BaNi$_3$P$_2$ (C2/m) by SevenNet-0 (machine-learned potential) => VRH shear modulus G 29.75 GPa, polycrystalline Young's modulus (Hill) 80.80 GPa, Hill-averaged Poisson ratio 0.358, polycrystalline longitudinal elastic wave velocity v$_l$ 4.706 km/s, transverse sound velocity v$_t$ of the polycrystalline aggregate 2.215 km/s, θ$_D$ from elastic constants 287.9 K
Pd8SnPb3 (Pm) by GGA-PBEsol => mass density 12.75 g cm⁻³, nearest-neighbor distance averaged over all atoms 2.742 Å, unit cell dimension a 5.824 Å, lattice parameter b 4.145 Å, lattice parameter c 8.590 Å, lattice angle β of the conventional cell 90.87 deg
Ir$_2$PdSn$_4$ (R$\bar{3}$m) by optB88-vdW => density of states within about 0.4 eV of the Fermi energy 0.435 states/eV per atom
K$_2$MgSnTe$_4$ (I$\bar{4}$2m), neutral vacancy on the potassium sublattice, 32-atom cell by DFT-LDA (remark: doubtful) => net magnetic moment of the simulation cell (spin only) 0.001 Bohr magnetons, largest single-site spin moment (m$_{max}$) 0.000 Bohr magnetons
MgRh$_6$Si$_4$ (P$\bar{6}$m2), arsenic-for-silicon substitution (9-fold site), 1 in 12 by r²SCAN => ΔE$_{sub}$ 1.0 eV
TaMoS2Te2 (P3m1) by GGA-PBEsol => density of states within about 0.4 eV of the Fermi energy 0.556 states/eV per atom, largest single-site spin moment (m$_{max}$) 0.000 Bohr magnetons
MgCd$_3$Zn$_2$O$_6$ (Cm), neutral hydrogen interstitial, 24-atom cell, from the pure elements by SevenNet-0+D3(BJ) (machine-learned potential) => formation energy 0.0 eV
Sc$_4$CSe$_2$S (Cmmm) by DFT-LDA => V/N 17 Å³ per atom